First-principles data

B2AsP (Pmc21) by RPA@r2SCAN → mixing enthalpy with respect to P63mc BP and P63mc BAs 11.12 meV per atom